With MS-PBEl, we obtain for BiMg2Ba2SbH2 (#11) an energy of formation of -0.71 eV/atom.